First-principles data

Hdmap adsorbed on Al/Cu-terminated η2-CuAl(001) (axes b < c < a) (Hdmap: 1-dimethylamino-2-propanol) was studied in optB88-vdW//rev-vdW-DF2 (remark: the same calculation in rev-vdW-DF2 missed its lab check on binding energies), where its harmonic ΔG_ads at 200 °C, 10 Pa equals -0.15 eV, its harmonic ΔG_ads at 300 °C, 10 Pa equals 0.14 eV and its harmonic ΔG_ads at 400 °C, 10 Pa equals 0.42 eV.